DFT results

When Ba₃TeO₄Br₂ (space group Amm2) is calculated with r2SCAN+rVV10, the electron effective mass along the a axis is 0.82 mₑ, the electron effective mass along c is 1.9 mₑ and the effective mass of electrons along the crystallographic b axis is 2.8 mₑ.
When AgCu₄F₇ (space group Imm2) is calculated with DFT-r2SCAN, the energy above the convex hull is 120 meV/atom, the cohesive energy (E_coh) is 3.53 eV per atom and the ρ is 5.49 g cm⁻³.
We ran r2SCAN shifted to the HSE06 gap on BaSn₃O₄ (space group P6̄2c) and found that its zero-frequency electronic refractive index is 2.31, its electronic contribution to the dielectric constant is 5.33, its real refractive index (589 nm) is 2.49, its Δn(λ → ∞) is 0.067, its birefringence at 589 nm is 0.075 and its direct absorption edge (α = 1 μm⁻¹) is 2.58 eV.
When Sc₃Ti (space group P6₃/mmc) is calculated with DFT-r2SCAN, the first-neighbor distance r(Sc–Ti) is 3.13 Å.
When NiV₃(PO₄)₄ (space group Pm) is calculated with r2SCAN+U, the elastic constant C46 is 0.1 GPa.
We ran DFT-r2SCAN on barium zirconium oxide (space group R3̄c) and found that its me* in the ab plane is 0.56 mₑ and its electron effective mass along c is 0.55 mₑ.
When C₁₉H₁₆ClRh (space group C2) is calculated with r2SCAN+rVV10, the E_form is 0.00 eV per atom.
When perovskite NaWO₃ is calculated with r2SCAN+U, the interband ε2 at 3 eV is 0.06 and the interband ε2 at 5 eV is 5.8.
When C₇H₁₁Cl₄N₂Sb (space group C2/c) is calculated with r2SCAN+rVV10, the effective hole mass along a direction tilted 7° from the normal to the a–b plane is 1.9 mₑ, the effective mass of holes at 7° to the a-axis is 8.2 mₑ and the hole eff. mass (b direction) is 36 mₑ.
When Cs₂LiV₃F₁₂ (space group R3̄) is calculated with r2SCAN+U, the cell volume per atom is 15.4 Å^3/atom.
We ran r2SCAN+rVV10 on K₃Ag₂Cl₇ (space group I4/mmm) and found that its ε1 at 633 nm is -0.30 and its ε2 at 633 nm is 0.77.
We ran DFT-r2SCAN on Ti₄TaFe₅ (space group P4/mmm) and found that its density of states at the Fermi energy is 0.41 per eV per atom.